According to DD-PBE0 on HSE06 geometries, a N atom occupying an O lattice site in c-indium oxide (charge +3, spin 1, about C1 symmetry) has a combined contribution of all indium atoms to the net spin magnetisation of 0.05 electrons, a combined contribution of all nitrogen atoms to the net spin magnetisation of 1.22 electrons and a combined contribution of all oxygen atoms to the net spin magnetisation of 0.73 electrons.